First-principles data

formula & case & theory & remark & In 1s binding energy shift without final-state effects, relative to the In average in the defect-free film [eV] & initial-state In 1s core-level binding energy shift relative to the same atom in the defect-free structure [eV] \\
\hline
amorphous InGaZnO$_{4}$ cooled from the melt at 270 K/ps & In atom (neighbours O at 2.04, 2.06, 2.08 and 2.14 Å; nearest metal Ga at 2.87 Å; 2.43 Å from the defect) at an O vacancy (charge +2; the missing O was bonded to 2 In and 1 Ga; nearest metals Ga at 1.9 Å, In at 2.4 Å, In at 2.6 Å, Ga at 3.5 Å and Ga at 3.5 Å) & DFT-r2SCAN & not checked against measurements; a learned potential made the glass; without the cell's charged background, about 0.2 eV higher per unit of positive charge; with the core hole its sign may differ & 0.45 & 0.71 \\